Simulation summary

When Hf4Bi7Sb [I-42m] is calculated with r²SCAN, the energy of mixing ΔE<sub>mix</sub> (reference states: HfSb<sub>2</sub> and HfBi<sub>2</sub>, both in space group P4/nmm) is -2.954 meV per atom.